Computed values

Crystal, Space group, System, Functional, Calculated bandgap [eV]
C₇H₃F₂As, P2₁/m, P = 4 GPa, LDA, 1.84